Computed values

Formula, Space group, Method, Heat of formation [eV per atom]
Sn2PtS6, C2/m, PET-OMat-S+D3(BJ) (machine-learned potential), -0.54
LiHfNO, No. 59, r2SCAN, -2.48